r2SCAN ΔSCF on HSE06 geometries run on SiO2 on (110) silicon, mean line of the regular Si atoms inside the Si in a stack (remark: one small model of the interface) finished: EB(Si 2p) relative to E_VBM(Si), calibrated to one measured peak = 99.28 eV
r2SCAN ΔSCF on HSE06 geometries run on La-doped HfO2/SiO2 on Si(001), mean line of the regular Si atoms inside the amorphous SiO2 on the channel's lower face in a stack (remark: one small model of the interface; includes this model's interface dipole) finished: EB(Si 2p) relative to E_VBM(Si), calibrated to one measured peak = 103.03 eV